Crystal; Space group; System; Method; Electron affinity [eV]; measured
Bi2Te3; R-3m; isolated sheet, N = 3 layers; LDA; 4.74; Bi2Te3 (R-3m): electron affinity 5.2 eV